Calculated properties

1. AgCu8Mg16In7Se32 (P1): r2SCAN+rVV10 volume 25.1 Å³/atom
2. monoclinic AgV3O8 (#11): r2SCAN bulk modulus 61 GPa
3. orthorhombic Tm2TeS2 (#71): r2SCAN+rVV10 formation energy -2.15 eV/atom
4. rhombohedral Bi2S3 (#166): r2SCAN+rVV10 density 6.52 g/cm³, energy above competing phases 33 meV/atom, cohesive energy 3.29 eV/atom; vs measured: Bi2S3 (Pnma): cohesive energy 2.89 eV per atom (heats of formation); Bi2S3 (bismuthinite, Pnma): density 6.78 g/cm³ (natural mineral)
5. orthorhombic TbCoSi (#62): r2SCAN formation energy -0.67 eV/atom
6. rhombohedral LuBi3O6 (#148): r2SCAN formation energy -1.86 eV/atom
7. tetragonal MgCu2Ge2 (105) (#139): r2SCAN surface energy 0.76 J/m2
8. CrB-type HfAl (001): r2SCAN surface energy 1.92 J/m2
9. hexagonal HfTaB4 (0001) (#191), slab: large: the study of adsorption in BEEF-vdW (on RPBE's structures) spread of the adsorption energy of H over BEEF-vdW's ensemble 0.09 eV
10. monoclinic Mg31ReC48 (#8): r2SCAN volume 10.8 Å³/atom
11. tetragonal LuSnO (#129): r2SCAN density 8.94 g/cm³, energy above competing phases 14 meV/atom, cohesive energy 5.78 eV/atom, states at Fermi level 0.19 per eV per atom
12. monoclinic Be2Si2As3P (#5): r2SCAN shear modulus 67 GPa, Young's modulus 160 GPa
13. tetragonal Zn3BeTe4 (#121): the study of doping limits (r2SCAN, against HSE06's band edges) p-type doping limit above the valence-band top -0.63 eV, n-type doping limit below the conduction-band bottom 0.94 eV
14. cubic Mg4Nb6O19 (#197): r2SCAN+rVV10 volume 11.7 Å³/atom
15. purple plague (AuAl2), (111) facet, slab: large: RPBE adsorption energy of H by RPBE -0.187 eV, adsorption energy of CO by RPBE -0.62 eV, adsorption energy of H less that of CO by RPBE 0.43 eV
16. HfGeSe (P4/nmm): PBEsol shear modulus 81 GPa, Young's modulus 198 GPa
17. orthorhombic SiSe2 (Ibam), start: r²SCAN: G0W0 from r2SCAN least direct gap by G0W0 from r2SCAN 3.44 eV, excess of the least direct gap over the band gap by G0W0 from r2SCAN 0.25 eV
18. orthorhombic Ba3Sn5 (#63): r2SCAN density 5.86 g/cm³, energy above competing phases 11 meV/atom, cohesive energy 3.52 eV/atom, states at Fermi level 0.46 per eV per atom
19. tetragonal NaLa16Cu15Sb32 (#121): r2SCAN+rVV10 density 7.38 g/cm³, energy above competing phases 13 meV/atom, cohesive energy 4.28 eV/atom, states at Fermi level 0.37 per eV per atom
20. LiSmS2 (I41/amd): r2SCAN bulk modulus 54 GPa
21. W2Si (I4/mcm): r2SCAN, for its lowest face surface energy 2.57 J/m², work function 4.60 eV
22. tetragonal Zr4NbC5 (#139): r2SCAN formation energy -0.93 eV/atom
23. L21 Pd2MnAl: r2SCAN (remark: the magnetic order is undecided) net magnetic moment 1.09 μB/atom
24. orthorhombic Al2SnO5 (#63), point defect Ni_Sn: the study of a defect (r2SCAN, against HSE06's band edges) defect's formation energy in mid-gap, under the growth that favours it 1.20 eV
25. TmCoGe2 (Cmcm), (001) surface, no spin: r2SCAN work function 4.27 eV
26. trigonal LiAgTiF6 (10-10) (#163): HSE06, as a correction to r2SCAN+rVV10 (remark: about 0.7 eV more on a face of like energy) ionisation energy by HSE06 7.15 eV, electron affinity by HSE06 at the most stable face 3.12 eV
27. orthorhombic Y3Mg2Pd3 (011) (#63): r2SCAN surface energy 1.08 J/m2
28. L-SbOF: G0W0 from r2SCAN calculated excess of the least direct gap over the band gap by G0W0, before the exciton 0.38 eV
29. Cu2InGaS4 (I-4): HSE06 volume 20.2 Å³/atom
30. HgAs2 (P-3m1), (0001) surface: r2SCAN+D4 surface energy 0.16 J/m2
31. orthorhombic Tb3Au3Ga8 (011) (#71): r2SCAN surface energy 1.03 J/m2
32. Tb2FeCo3 (R-3m), (10-11) surface: r2SCAN adsorption energy of F by r2SCAN -2.393 eV